P63mc GaN(10-10) on R-3m RbTbSe2(10-11) / r2SCAN+rVV10 with HSE06 band edges (remark: 4f levels left out) / valence offset (film less substrate) -0.972 eV / conduction offset (film less substrate) -0.311 eV
Ca(111) grown on Au(111), lattice match 2 / r2SCAN+rVV10 / work of separation 2.64 J/m² / shortest distance across 2.73 Å / contact potential -2.14 eV